Simulation summary

| formula | system | method | remark | result |
|---|---|---|---|---|
| fluorinated monoclinic HfO2(001), with 7.6 bridging F per nm² | Cl atom (bonded to Cl, and to Hf of the surface) of intact adsorbed Cl2, coverage 0.95 per nm² | r2SCAN ΔSCF on r2SCAN+rVV10 geometries | not checked against measurements; one of several forms of this termination; the surface is metastable, as it has a lower form | initial-state part of the Cl 2p3/2 shift (relative to Cl bonded to Cl in gaseous Cl2) 1.03 eV |
| hydroxylated h-La₂O₃(0001) with 10.0 OH nm⁻² | Cl atom (bonded to La of the surface; accepting 4 H bonds from O) of reacted SiCl4 (split into Cl3Si (on O) and Cl (on La)), surface concentration Γ = 0.83 nm⁻² | r2SCAN ΔSCF on r2SCAN+rVV10 geometries | not checked against measurements; one of several forms of this termination; the surface is metastable, as it has a lower form; other products may be lower | initial-state part of the Cl 2p3/2 shift (relative to Cl bonded to Si in gaseous SiCl4) -4.16 eV |
| bare NiSi(010), in the setting Pnma, whose b is the shortest axis | Cl atom (in Cl4W; bonded to W) of reacted WCl5 (split into Cl4W (on Ni and Si) and Cl (on Si)), coverage 0.89 per nm² | r2SCAN ΔSCF on r2SCAN+rVV10 geometries | not checked against measurements; the thin slab distorts; the surface is metastable, as it has a lower form; other products may be lower | initial-state part of the Cl 2p3/2 shift (relative to Cl bonded to H in gaseous HCl, after adding the adsorbate-free surface's work function) -0.51 eV |
| Si0.5Ge0.5(100)-(2×1), with one H on each dimer atom | Cl atom (in Cl3Ti; bonded to Ti; one of 3 alike) of the adsorbed product of the step Si-H* + TiCl4 → Si-TiCl3* + HCl, coverage 0.82 per nm² | r2SCAN ΔSCF on r2SCAN+rVV10 geometries | not checked against measurements; one random arrangement of the alloy; the product may have lower forms | initial-state part of the Cl 2p3/2 shift (relative to Cl bonded to Ti in gaseous TiCl4) -0.44 eV |